Calculated properties

Within CAM-B3LYP, Cs2KInI4 in P2/m is found to have a computed minimum vertical band gap of 6.376 eV.